DFT results

When NbNiSi [#93] is calculated with GGA-PBE, the density of states within about 0.4 eV of the Fermi level is 0.852 states/eV per atom and the energy relative to the F-43m order is 304.4 meV/atom.
We ran GGA-PBEsol on Cu₃O₄ [#227] (in the unit cell of Co₃O₄) and found that its density of states within about 0.4 eV of the Fermi level is 0.812 states/eV per atom, its spin polarisation near the Fermi level is 17.70 % and its largest spin moment on one atom is 0.490 μB.
When Cd3Sn5Se8 [Fmm2] is calculated with GGA-PBE (remark: doubtful), the density of states within about 0.4 eV of the Fermi level is 0.207 states/eV per atom.
When Ga₂NAs [#8] ((001) plane strained biaxially by +1%) is calculated with r2SCAN+D4, the density of states within about 0.4 eV of the Fermi level is 0.052 states/eV per atom.
We ran LDA on Ga2NSb [Cm] and found that its density of states within about 0.4 eV of the Fermi level is 0.195 states/eV per atom.
When W2MoN3 [Amm2] is calculated with optB86b-vdW, the density of states within about 0.4 eV of the Fermi level is 0.535 states/eV per atom.
We ran GFN1-xTB (tight binding) on SnSi7C4Ge4 [P3m1] (-1.6% biaxial strain in the (0001) plane) and found that its density of states within about 0.4 eV of the Fermi level is 0.118 states/eV per atom, its energy relative to the unstrained cell is 5.744 meV/atom and its mean in-plane stress, positive in tension is -3.205 GPa.
We ran LDA on ZrMoN₂ [#12] ((001) plane strained biaxially by +0.8%) (remark: doubtful: the average over energy may be far from the value at the Fermi level itself, and can even change the other way) and found that its density of states within about 0.4 eV of the Fermi level is 0.393 states/eV per atom.
When CsW2O6 [Fd-3m] (+3% biaxial strain in the (001) plane, other dimensions held) is calculated with GGA-PBE (remark: doubtful: the average over energy may be far from the value at the Fermi level itself, and can even change the other way), the density of states within about 0.4 eV of the Fermi level is 0.504 states/eV per atom.
We ran GGA-PBE on TaNbN2 [Cm] (+2.4% uniaxial strain along [001]) and found that its density of states within about 0.4 eV of the Fermi level is 0.130 states/eV per atom.
We ran GGA-PBEsol on stannite Cu₂CoSiS₄ (under 10 GPa) and found that its density of states within about 0.4 eV of the Fermi level is 0.432 states/eV per atom and its largest spin moment on one atom is 1.709 μB.
When Fe3S4 [Fd-3m] is calculated with GGA-PBE, the density of states within about 0.4 eV of the Fermi level is 0.901 states/eV per atom, the spin polarisation near the Fermi level is -32.22 % and the largest spin moment on one atom is 1.733 μB.
When NbAl₅ [#182] is calculated with GGA-PBEsol (remark: doubtful), the density of states within about 0.4 eV of the Fermi level is 0.505 states/eV per atom.
When W₃TaS₂Se₆ [#156] is calculated with LDA, the density of states within about 0.4 eV of the Fermi level is 0.202 states/eV per atom.
When La₅Sb₃ [#193] is calculated with PBE+D3(BJ), the density of states within about 0.4 eV of the Fermi level is 0.929 states/eV per atom.
When L12 Fe3Pd [Pm-3m] (spins alternating (111) planes) is calculated with GGA-PBE, the density of states within about 0.4 eV of the Fermi level is 1.611 states/eV per atom, the largest spin moment on one atom is 2.426 μB and the energy relative to the ferromagnetic start is 187.2 meV per Fe atom.
We ran PBE+D3(BJ) on Al₂B₄N₅As [#164] (in the unit cell of Al₂B₄N₅P) and found that its density of states within about 0.4 eV of the Fermi level is 0.232 states/eV per atom.
We ran LDA (VWN) on MnFePtCo9 [P3m1] (+2% biaxial strain in the (0001) plane) and found that its density of states within about 0.4 eV of the Fermi level is 1.419 states/eV per atom, its spin polarisation near the Fermi level is -40.77 % and its largest spin moment on one atom is 2.817 μB.
When Ni₅AgIn₆ [#47] ([100], [010] shear strain component = +4.5%) is calculated with r²SCAN, the density of states within about 0.4 eV of the Fermi level is 0.500 states/eV per atom.
When ZrTi₂NbSi₈ [#6] (under uniaxial strain of +2% in the [100] direction) is calculated with MS2, the density of states within about 0.4 eV of the Fermi level is 0.347 states/eV per atom.
We ran WC on HfTiVN3 [P-3m1] (P-3m1 order with 33% unlike pairs) and found that its density of states within about 0.4 eV of the Fermi level is 0.537 states/eV per atom.
When Hf4Zr2C3N3 [Cm] (+2.4% biaxial strain in the (010) plane) is calculated with vdW-DF-cx, the density of states within about 0.4 eV of the Fermi level is 0.240 states/eV per atom.
When Ta₂W₃MoN₆ [#38] (under uniaxial strain of +4.5% in the [010] direction) is calculated with GGA-PBE, the density of states within about 0.4 eV of the Fermi level is 0.490 states/eV per atom, the energy relative to the unstrained cell is 32.65 meV/atom and the uniaxial stress, positive in tension is 21.38 GPa.
We ran LAK on ScTaSbP [#187] (under uniaxial strain of +2.4% in the [0001] direction) and found that its density of states within about 0.4 eV of the Fermi level is 0.403 states/eV per atom.
When TaCo₄Al [#164] (AFM, alternating (11-20) planes) is calculated with GGA-PBE (remark: doubtful), the density of states within about 0.4 eV of the Fermi level is 1.325 states/eV per atom, the spin polarisation near the Fermi level is -2.38 % and the largest spin moment on one atom is 0.227 μB.
We ran LAK on Ta₄O₅S₅ [#2] and found that its density of states within about 0.4 eV of the Fermi level is 0.151 states/eV per atom.
When Ta4Co7Cu [C2/m] (+1% biaxial strain in the (100) plane, other dimensions held) is calculated with GGA-PBEsol, the density of states within about 0.4 eV of the Fermi level is 1.371 states/eV per atom, the energy relative to the unstrained cell is 4.408 meV/atom and the mean in-plane stress, positive in tension is 5.932 GPa.
When Ge₄WPbO₈ [#10] is calculated with GGA-PBE, the density of states within about 0.4 eV of the Fermi level is 0.165 states/eV per atom.
We ran GGA-PBE on ordered W₀.₇₅Mo₀.₂₅Te₂ [#6] (under uniaxial strain of +0.75% in the [001] direction) and found that its density of states within about 0.4 eV of the Fermi level is 0.300 states/eV per atom.
We ran rSCAN on Ti₂Pt₂GeSi [#31] (remark: doubtful: the average over energy may be far from the value at the Fermi level itself, and can even change the other way) and found that its density of states within about 0.4 eV of the Fermi level is 0.393 states/eV per atom.
We ran r²SCAN on HfZrNb₂O₈ [#25] ((001) plane strained biaxially by -0.5%) (remark: doubtful: the average over energy may be far from the value at the Fermi level itself, and can even change the other way) and found that its density of states within about 0.4 eV of the Fermi level is 0.473 states/eV per atom.
When Ta₂N₂PI [#7] is calculated with optB88-vdW, the density of states within about 0.4 eV of the Fermi level is 0.372 states/eV per atom.